First-principles data

[HSE06 ΔSCF on r2SCAN geometries] amorphous Ga-Zn oxide (Ga:Zn = 2:1), Ga atom (neighbours O at 1.78, 1.87, 1.87 and 1.94 Å; nearest metal Zn at 2.83 Å; 1.91 Å from the defect) at an O vacancy (charge +2; the missing O was bonded to 3 Ga; nearest metals Ga at 1.7 Å, Ga at 1.9 Å, Ga at 2.5 Å, Ga at 3.3 Å and Zn at 3.3 Å) (remark: not checked against measurements; a learned potential made the glass; includes a lasting rearrangement of the glass; without the cell's charged background, about 0.2 eV higher per unit of positive charge): core-level Ga 2p binding-energy shift (relative to its element's mean in the defect-free film) = 0.31 eV
[LAK ΔSCF on r2SCAN geometries] amorphous InGaO_x (In/Ga = 1/5), Ga atom (neighbours O at 1.82, 1.84 and 1.88 Å; H at 1.59 Å; nearest metal Ga at 2.87 Å; 1.59 Å from the defect) at an O vacancy holding two H (charge +2; as one H on metal and a hydroxyl; the missing O was bonded to 3 Ga; nearest metals Ga at 1.8 Å, Ga at 2.1 Å, Ga at 2.1 Å, Ga at 3.1 Å and Ga at 3.6 Å) (remark: not checked against measurements; a learned potential made the glass; without the cell's charged background, about 0.2 eV higher per unit of positive charge): core-level Ga 2p binding-energy shift (relative to its element's mean in the defect-free film) = -0.04 eV
[HSE06 ΔSCF on r2SCAN geometries] amorphous GaZnO_x (Ga/Zn = 5/1), Ga atom (neighbours O at 1.81, 1.85 and 1.85 Å; H at 1.62 Å; nearest metal Ga at 3.09 Å; 1.62 Å from the defect) at an O vacancy holding two H (charge 0; as two H on metals; the missing O was bonded to 3 Ga; nearest metals Ga at 1.8 Å, Ga at 2.1 Å, Ga at 2.2 Å, Ga at 3.1 Å and Zn at 3.4 Å) (remark: not checked against measurements; a learned potential made the glass): core-level Ga 2p binding-energy shift (relative to its element's mean in the defect-free film) = -0.24 eV
[PBEsol ΔSCF on r2SCAN geometries] cubic GaP, rhenium-for-gallium substitution, charge 0, atom: Ga with 4 P at 2.36 to 2.38 Å, 3.9 Å from the defect (remark: such values missed their lab check, which had only other elements; one k-point can split like atoms by about 0.3 eV): core-level Ga 2p binding-energy shift (relative to the perfect crystal) = -0.13 eV
[LAK ΔSCF on r2SCAN geometries] amorphous InGaO_x (In/Ga = 1/1), Ga atom (neighbours O at 1.85, 1.86, 2.04 and 2.12 Å; H at 1.67 Å; nearest metal Ga at 3.10 Å; 1.67 Å from the defect) at an O vacancy holding two H (charge +2; as one H on metal and a hydroxyl; the missing O was bonded to 2 In and 2 Ga; nearest metals Ga at 2.0 Å, In at 2.3 Å, Ga at 2.3 Å, In at 3.0 Å and In at 3.3 Å) (remark: not checked against measurements; a learned potential made the glass; without the cell's charged background, about 0.2 eV higher per unit of positive charge): core-level Ga 2p binding-energy shift (relative to its element's mean in the defect-free film) = 0.19 eV
[r2SCAN ΔSCF] amorphous Ga-Zn oxide (Ga:Zn = 1:1), Ga atom (with a share of the trapped electrons; neighbours O at 1.91, 1.91 and 1.94 Å; nearest metal Ga at 2.49 Å; 1.78 Å from the defect) at an O vacancy holding one H (charge -1; as H on metal; the missing O was bonded to 2 Ga and 1 Zn; nearest metals Ga at 1.2 Å, Ga at 1.8 Å, Zn at 2.1 Å, Ga at 3.4 Å and Ga at 3.7 Å) (remark: not checked against measurements; a learned potential made the glass; metals trap two of the electrons; without the cell's charged background, about 0.2 eV higher per unit of positive charge): core-level Ga 2p binding-energy shift (relative to its element's mean in the defect-free film) = -0.28 eV